DFT results

| crystal | symmetry | case | theory | remark | result |
|---|---|---|---|---|---|
| V3AlN | #63 | - | DFT-r2SCAN | - | electronic DOS in a window of about ±0.2 eV centered on the Fermi energy 0.819 states/eV per atom |
| Sr2Cu6Sn | #12 | - | WC | - | electronic DOS in a window of about ±0.2 eV centered on the Fermi energy 0.409 states/eV per atom |
| Pt2Pd3Si4 | #156 | - | HISS | - | electronic DOS in a window of about ±0.2 eV centered on the Fermi energy 0.254 states/eV per atom |
| ordered YSe0.8S0.2 | #139 | - | OFR2 | - | electronic DOS in a window of about ±0.2 eV centered on the Fermi energy 0.488 states/eV per atom |
| Sc4Pd2AgIn | #166 | +1% biaxial strain parallel to (11-20) | DFT-PBEsol | - | electronic DOS in a window of about ±0.2 eV centered on the Fermi energy 0.728 states/eV per atom; energy relative to the unstrained structure 1.554 meV atom⁻¹; ⟨σ_∥⟩ (tension positive) 1.345 GPa |
| PoSe3 | Im-3m | - | MS0 | - | electronic DOS in a window of about ±0.2 eV centered on the Fermi energy 0.555 states/eV per atom; average band velocity magnitude at E_F 13.15 10⁵ m/s |
| Cr3RuAl4 | #123 | - | mBEEF | - | electronic DOS in a window of about ±0.2 eV centered on the Fermi energy 0.330 states/eV per atom; spin polarization P close to the Fermi level -53.61 %; largest on-site spin moment 3.121 μ_B |
| CoPt4Ni3 | #139 | P = 4.5 GPa | DFT-PBEsol | - | electronic DOS in a window of about ±0.2 eV centered on the Fermi energy 1.402 states/eV per atom; spin polarization P close to the Fermi level -54.92 %; largest on-site spin moment 1.872 μ_B; m_L (most magnetic element) 0.078 μ_B |
| ReF6 | #148 | P = 4 GPa | PBEsol+SOC | doubtful: the result may owe much to the strain of another method's geometry | electronic DOS in a window of about ±0.2 eV centered on the Fermi energy 0.825 states/eV per atom |
| Ti3Ru5Al2 | P4/mmm | - | MGGAC | doubtful | electronic DOS in a window of about ±0.2 eV centered on the Fermi energy 0.391 states/eV per atom |
| Hf5Te4 | #87 | +1% biaxial strain parallel to (001) | DFT (LDA) | - | electronic DOS in a window of about ±0.2 eV centered on the Fermi energy 0.544 states/eV per atom |
| Pt5Ag3 | #38 | +1% biaxial strain parallel to (001) | r2SCAN+D3(BJ)-ATM | - | electronic DOS in a window of about ±0.2 eV centered on the Fermi energy 0.771 states/eV per atom |
| Mn6RuPd | #200 | lattice parameters set to V6RuPd values | DFT-PBEsol | - | electronic DOS in a window of about ±0.2 eV centered on the Fermi energy 1.634 states/eV per atom; spin polarization P close to the Fermi level 53.14 %; largest on-site spin moment 1.990 μ_B |
| LaSb | #123 | lattice parameters set to PuSb values | PBEsol+SOC | - | electronic DOS in a window of about ±0.2 eV centered on the Fermi energy 0.744 states/eV per atom |
| Sr2IrPtGa4 | Amm2 | -0.75% biaxial strain in the (001) plane | DFT-PBEsol | - | electronic DOS in a window of about ±0.2 eV centered on the Fermi energy 0.460 states/eV per atom; energy relative to the unstrained structure 1.261 meV atom⁻¹; ⟨σ_∥⟩ (tension positive) -1.166 GPa |
| BaNiBr6 | R-3m | - | DFT-PBEsol | - | electronic DOS in a window of about ±0.2 eV centered on the Fermi energy 0.368 states/eV per atom |